TiN(111), with a full layer of NH in the places of the next N, surface Ti atom (bonded to 5 N, and to O of the adsorbate; 1.1 Å below the adsorbate-free surface's top heavy atom; one of 3 alike) beside reacted CO2 (turned into CHNO2 (with NH from the slab, on Ti)), coverage 1.08 per nm²
functional: r2SCAN ΔSCF on r2SCAN+rVV10 geometries
remark: its lab check passed, but had no case like this; an idealized termination; other products may be lower
XPS chemical shift of Ti 2p3/2 from the substrate component: 0.15 eV
ΔBE_initial(Ti 2p3/2) vs. substrate peak: 0.07 eV
screening component of the substrate-referenced titanium 2p3/2 binding-energy shift: 0.08 eV

hydroxylated anatase TiO2(001) surface (4.7 terminal OH/nm²), surface Ti atom (bonded to 6 O; 1.5 Å below the adsorbate-free surface's top heavy atom) beside intact adsorbed Hf(NMe2)4, coverage 0.78 per nm²
functional: PBEsol ΔSCF on r2SCAN+rVV10 geometries
remark: its lab check passed, but had no case like this; the real surface's full reconstruction is left out; at best metastable, as a reacted form is lower; less sure, as electrons probably drifted into a level that the hole pulls down; less sure for a transition metal in a compound
XPS chemical shift of Ti 2p3/2 from the substrate component: -0.06 eV

clean (001) face of TiSi2 in the C54 structure, surface Ti atom (bonded to 8 Si, and to Cl of the adsorbate; 0.1 Å above the adsorbate-free surface's top heavy atom) beside reacted SiH3Cl (split into SiH3 (on Si and Ti) and Cl (on Ti)), coverage 0.64 per nm²
functional: RPBE ΔSCF on r2SCAN+rVV10 geometries
remark: its lab check passed, but had no case like this; the thin slab distorts; the surface is metastable, as it has a lower form; other products may be lower
XPS chemical shift of Ti 2p3/2 from the substrate component: 0.78 eV

bare InP(110), Ti atom (in Cl3Ti; bonded to 3 Cl, and to P of the surface) of the adsorbed product of the step TiCl4 → TiCl3* + Cl*, coverage 0.68 per nm²
functional: HSE06 ΔSCF on r2SCAN+rVV10 geometries
remark: not checked against measurements; the product may have lower forms; less sure, as electrons probably drifted into a level that the hole pulls down; less sure for a transition metal in a compound
Ti 2p3/2 CLS relative to Ti coordinated to 4 Cl in an isolated TiCl4 molecule: -3.45 eV